Simulation summary

one Zr atom on free-standing pristine monolayer 1T-ZrS2
functional: rev-vdW-DF2 on r2SCAN+rVV10 geometries
remark: the same calculation in r2SCAN+rVV10 missed its lab check; may not be converged
binding energy (at its deepest site, against the free atom, positive if bound): 5.96 eV
energy relative to the free atom (at the transition state for passing through): -3.74 eV